{"compound": "fluorinated α-Al₂O₃(0001) with 10.2 F/nm²", "system": "reaction Al* + 3 F* + 2 N2H4(g) → Al vacancy + AlF3(N2H4)2(g) at a top Al atom (originally bonded to 3 F and 3 O), reconstructed surface, 1.37 nm² cell", "method": "RPBE//r²SCAN+rVV10", "remark": "not checked against measurements; the surface has many rebuilt forms, and lower ones may exist", "net reaction energy per atom removed [eV]": 0.66}
{"compound": "MgF₂(110) slab", "system": "reaction Mg* + 2 F* + 2 Htfac(g) → Mg vacancy + Mg(tfac)2(g) + 2 HF(g) (tfac = trifluoroacetylacetonate) at a top Mg atom (originally bonded to 5 F), A = 1.58 nm² per surface cell", "method": "HSE06-D3(BJ)//r²SCAN+rVV10", "remark": "r2SCAN+rVV10 missed its lab check on which materials etch", "net reaction energy per atom removed [eV]": 4.21}
{"compound": "CuBr(110) slab", "system": "reaction Cu* + Br* + HCl(g) → Cu vacancy + CuCl(g) + HBr(g) at a top Cu atom (originally bonded to 3 Br), A = 1.78 nm² per surface cell", "method": "r²SCAN+rVV10", "remark": "this method missed its lab check on which materials etch; the whole slab distorted, so it may not be the real surface", "net reaction energy per atom removed [eV]": 3.16}
{"compound": "fluorinated rutile SnO₂(110) (9.3 F/nm²)", "system": "reaction Sn* + 4 F* + 3 HCOOH(g) → Sn vacancy + SnF(HCOO)3(g) + 3 HF(g) at a top Sn atom (originally bonded to 5 O and 1 F), A = 1.29 nm² per surface cell", "method": "r²SCAN+rVV10", "remark": "this method missed its lab check on which materials etch; sensitive to the slab's thickness", "net reaction energy per atom removed [eV]": 5.34}
{"compound": "clean m-ZrO₂(-111)", "system": "reaction Zr* + 4 iPrOH(g) → Zr vacancy holding 4 H + Zr(OiPr)4(g) at a top Zr atom (originally bonded to 6 O), A = 1.33 nm² per surface cell", "method": "ωB97M-V//r²SCAN+rVV10", "remark": "r2SCAN+rVV10 missed its lab check on which materials etch; the last uptake includes an O atom's return to its site", "net reaction energy per atom removed [eV]": -0.57}
{"compound": "adsorbate-free MgO(100)", "system": "reaction Mg* + 2 Hdmae(g) → Mg vacancy holding 2 H + Mg(dmae)2(g) (dmae = 2-dimethylaminoethoxide) at a top Mg atom (originally bonded to 5 O), A = 1.41 nm² per surface cell", "method": "RPBE//r²SCAN+rVV10", "remark": "r2SCAN+rVV10 missed its lab check on which materials etch", "net reaction energy per atom removed [eV]": 1.52}
{"compound": "β-ZrF₄(100) surface", "system": "reaction Zr* + 4 F* + 4 CH3COOH(g) → Zr vacancy + Zr(CH3COO)4(g) + 4 HF(g) at a top Zr atom (originally bonded to 6 F), A = 1.54 nm² per surface cell", "method": "r²SCAN+rVV10", "remark": "this method missed its lab check on which materials etch", "net reaction energy per atom removed [eV]": 3.82}
{"compound": "InF₃(01-12) slab", "system": "reaction In* + 3 F* + 2 CF3COOH(g) → In vacancy + InF(CF3COO)2(g) + 2 HF(g) at a top In atom (originally bonded to 6 F), A = 1.17 nm² per surface cell", "method": "rev-vdW-DF2//r²SCAN+rVV10", "remark": "r2SCAN+rVV10 missed its lab check on which materials etch", "net reaction energy per atom removed [eV]": 3.47}
{"compound": "CdF₂(111) slab", "system": "reaction Cd* + 2 F* + C2H6(g) → Cd vacancy + CdF(C2H5)(g) + HF(g) at a top Cd atom (originally bonded to 7 F), A = 1.50 nm² per surface cell", "method": "RPBE//r²SCAN+rVV10", "remark": "r2SCAN+rVV10 missed its lab check on which materials etch", "net reaction energy per atom removed [eV]": 2.95}
{"compound": "AlF₃ bulk phase", "space_group": "R-3c", "system": "etch reaction AlF3(s) + DME(g) → AlF3(DME)(g) (DME = 1,2-dimethoxyethane)", "method": "HSE06-D3(BJ)//r²SCAN+rVV10", "remark": "only r2SCAN+rVV10 has a lab check's verdict", "net reaction energy per atom removed [eV]": 1.57}
{"compound": "SnF₄(001) slab", "system": "reaction Sn* + 4 F* + 4 Htfac(g) → Sn vacancy + Sn(tfac)4(g) + 4 HF(g) (tfac = trifluoroacetylacetonate) at a top Sn atom (originally bonded to 6 F), A = 1.65 nm² per surface cell", "method": "RPBE//r²SCAN+rVV10", "remark": "r2SCAN+rVV10 missed its lab check on which materials etch", "net reaction energy per atom removed [eV]": 3.27}
{"compound": "GaF3(01-12) at its sixfold site", "system": "reaction Ga* + 3 F* + 3 CH3OH(g) → Ga vacancy + Ga(OCH3)3(g) + 3 HF(g) at a top Ga atom (originally bonded to 6 F), 2.01 nm² cell", "method": "rev-vdW-DF2//r²SCAN+rVV10", "remark": "r2SCAN+rVV10 missed its lab check on which materials etch", "net reaction energy per atom removed [eV]": 4.36}
{"compound": "bulk NiF2", "space_group": "P42/mnm", "system": "etch reaction NiF2(s) + 2 Hhfac(g) → Ni(hfac)2(g) + 2 HF(g)", "method": "r²SCAN+rVV10", "remark": "a structure isn't fully relaxed; another spin state is close in energy", "net reaction energy per atom removed [eV]": 1.47}
{"compound": "ZnF₂(101) slab", "system": "reaction Zn* + 2 F* + 2 Hhfac(g) → Zn vacancy + Zn(hfac)2(g) + 2 HF(g) at a top Zn atom (originally bonded to 5 F), A = 1.32 nm² per surface cell", "method": "r²SCAN+rVV10", "remark": "this method missed its lab check on which materials etch; a structure isn't fully relaxed", "net reaction energy per atom removed [eV]": 2.39}
{"compound": "FeF3(01-12) at its fivefold site", "system": "reaction Fe* + 3 F* + 2 Hacac(g) → Fe vacancy + FeF(acac)2(g) + 2 HF(g) at a top Fe atom (originally bonded to 5 F), 1.33 nm² cell", "method": "rev-vdW-DF2//r²SCAN+rVV10", "remark": "r2SCAN+rVV10 missed its lab check on which materials etch", "net reaction energy per atom removed [eV]": 2.93}
{"compound": "fluorine-passivated β-Ga₂O₃(010) with 11.6 fluorine atoms per nm²", "system": "reaction Ga* + 3 F* + en(g) → Ga vacancy + GaF3(en)(g) (en = ethylenediamine) at a top Ga atom (originally bonded to 3 F and 2 O), A = 1.37 nm² per surface cell", "method": "ωB97M-V//r²SCAN+rVV10", "remark": "not checked against measurements; the surface is metastable, as it has a lower form", "net reaction energy per atom removed [eV]": 2.85}
{"compound": "ZrF₄ in amorphous form", "system": "reaction Zr* + 4 F* + SiI4(g) → Zr vacancy + ZrF3I(g) + SiFI3(g) at a top Zr atom (originally bonded to 6 F), A = 1.39 nm² per surface cell", "method": "rev-vdW-DF2//r²SCAN+rVV10", "remark": "r2SCAN+rVV10 missed its lab check on which materials etch; one site of one small amorphous model", "net reaction energy per atom removed [eV]": 2.26}
{"compound": "β-PbF₂(111) surface", "system": "reaction Pb* + 2 F* + 2 SiCl4(g) → Pb vacancy + PbCl2(g) + 2 SiFCl3(g) at a top Pb atom (originally bonded to 7 F), A = 1.35 nm² per surface cell", "method": "HSE06-D3(BJ)//r²SCAN+rVV10", "remark": "r2SCAN+rVV10 missed its lab check on which materials etch; may include a rearrangement of the surface; the vacancy's form may be peculiar to r2SCAN+rVV10", "net reaction energy per atom removed [eV]": 1.32}
{"compound": "LaF3(0001)", "system": "reaction La* + 3 F* + NH3(g) → La vacancy + LaF2(NH2)(g) + HF(g) at a top La atom (originally bonded to 9 F), 1.33 nm² cell", "method": "ωB97M-V//r²SCAN+rVV10", "remark": "r2SCAN+rVV10 missed its lab check on which materials etch", "net reaction energy per atom removed [eV]": 8.03}
{"compound": "NiCl₂(10-14) + 1 NiCl₂ unit", "system": "reaction Ni* + 2 Cl* + 2 HI(g) → NiI2(g) + 2 HCl(g) at the added Ni atom (originally bonded to 4 Cl), A = 1.44 nm² per surface cell", "method": "RPBE//r²SCAN+rVV10", "remark": "r2SCAN+rVV10 missed its lab check on which materials etch; a lower magnetic state may exist; its electronic state is in doubt", "net reaction energy per atom removed [eV]": -0.34}
{"compound": "BaF₂(111) slab", "system": "reaction Ba* + 2 F* + Ga(NMe2)3(g) → Ba vacancy + BaF(NMe2)(g) + GaF(NMe2)2(g) at a top Ba atom (originally bonded to 7 F), A = 1.48 nm² per surface cell", "method": "r²SCAN+rVV10", "remark": "this method missed its lab check on which materials etch", "net reaction energy per atom removed [eV]": 6.95}
{"compound": "HfOF₂ in amorphous form", "system": "reaction Hf* + 4 F* + 2 SiH4(g) → Hf vacancy + HfH2F2(g) + 2 SiH3F(g) at a top Hf atom (originally bonded to 6 F), A = 1.39 nm² per surface cell", "method": "ωB97M-V//r²SCAN+rVV10", "remark": "r2SCAN+rVV10 missed its lab check on which materials etch; one site of one small amorphous model", "net reaction energy per atom removed [eV]": 5.05}
{"compound": "LaCl₃ bulk phase", "space_group": "P63/m", "system": "etch reaction LaCl3(s) + 2 HI(g) → LaClI2(g) + 2 HCl(g)", "method": "RPBE//r²SCAN+rVV10", "remark": "only r2SCAN+rVV10 has a lab check's verdict", "net reaction energy per atom removed [eV]": 1.59}
{"compound": "bulk SrF2", "space_group": "Fm-3m", "system": "etch reaction SrF2(s) + CF3COOH(g) → SrF(CF3COO)(g) + HF(g)", "method": "HSE06-D3(BJ)//r²SCAN+rVV10", "remark": "only r2SCAN+rVV10 has a lab check's verdict", "net reaction energy per atom removed [eV]": 3.98}